| crystal | symmetry | case | theory | remark | result |
|---|---|---|---|---|---|
| orthorhombic W<sub>2</sub>Mo(0 0 1) surface | Cmcm, orthorhombic | 11.1 Å film | EAM (force field) | - | surface energy 2.43 J/m² |
| tetragonal CoIn<sub>2</sub> | I4/mcm, tetragonal | - | DFT (LDA) | doubtful: it includes the strain energy of another functional's geometry | energy of formation -0.07 eV per atom |
| AlCl3 | R-3 | sheet, 2 layers | rVV10 | - | cleavage energy 0.25 J/m² |
| trigonal InB<sub>3</sub>N<sub>4</sub> | P3m1, trigonal | - | DFT-r2SCAN | - | lattice constant a 2.775 Å; lattice constant c 9.542 Å |